Simulation summary

Q: What does PBEsol+DMFT give for A15 Fe in Pm-3n (+2.4% biaxial strain in the (001) plane, other dimensions held)?
A: The maximum PM-phase persistent d-shell moment is 2.058 Bohr magnetons and the largest instantaneous d-electron local moment is 2.516 Bohr magnetons.

Task: estimate the PBEsol+DMFT result for TiTaNb2N4 in P4mm (on the lattice of HfTaNb2N4).
Answer: maximum PM-phase persistent d-shell moment 0.115 Bohr magnetons and largest instantaneous d-electron local moment 1.596 Bohr magnetons

Q: What does PBEsol+DMFT give for L10 NiFe (+1.5% uniaxial strain along [100])?
A: The maximum PM-phase persistent d-shell moment is 2.262 Bohr magnetons and the largest instantaneous d-electron local moment is 2.598 Bohr magnetons.

Task: estimate the PBEsol+DMFT result for YCr2GeSi in I4mm (remark: not the ground state).
Answer: maximum PM-phase persistent d-shell moment 1.229 Bohr magnetons, largest instantaneous d-electron local moment 2.328 Bohr magnetons and quasiparticle mass enhancement factor m*/mb 2.363

Q: What does PBEsol+DMFT give for CaLa2CrO6 in R-3?
A: The maximum PM-phase persistent d-shell moment is 1.954 Bohr magnetons and the largest instantaneous d-electron local moment is 2.287 Bohr magnetons.

Task: estimate the PBEsol+DMFT result for K2PdClBr3 in Amm2.
Answer: maximum PM-phase persistent d-shell moment 0.007 Bohr magnetons and largest instantaneous d-electron local moment 0.803 Bohr magnetons

Q: What does PBEsol+DMFT give for Cu2GaBiO6 in R3?
A: The maximum PM-phase persistent d-shell moment is 0.345 Bohr magnetons, the largest instantaneous d-electron local moment is 0.951 Bohr magnetons and the quasiparticle mass enhancement factor m*/mb is 1.492.

Q: What does PBEsol+DMFT give for Mn2SnS4 in Cmmm (+1.5% shear strain between [010] and [100])?
A: The maximum PM-phase persistent d-shell moment is 4.777 Bohr magnetons and the largest instantaneous d-electron local moment is 4.800 Bohr magnetons.

Task: estimate the PBEsol+DMFT result for ScHfIrRh in F-43m.
Answer: maximum PM-phase persistent d-shell moment 0.086 Bohr magnetons, largest instantaneous d-electron local moment 1.202 Bohr magnetons and quasiparticle mass enhancement factor m*/mb 1.056

Q: What does PBEsol+DMFT give for W3Pt6CoCu2 in Cmmm?
A: The maximum PM-phase persistent d-shell moment is 1.850 Bohr magnetons and the largest instantaneous d-electron local moment is 1.977 Bohr magnetons.

Task: estimate the PBEsol+DMFT result for TiSn2O6 in P-31m.
Answer: maximum PM-phase persistent d-shell moment 0.016 Bohr magnetons and largest instantaneous d-electron local moment 1.132 Bohr magnetons

Task: estimate the PBEsol+DMFT result for LaTi2Ir2 in Fmmm.
Answer: maximum PM-phase persistent d-shell moment 0.154 Bohr magnetons, largest instantaneous d-electron local moment 1.578 Bohr magnetons and quasiparticle mass enhancement factor m*/mb 1.097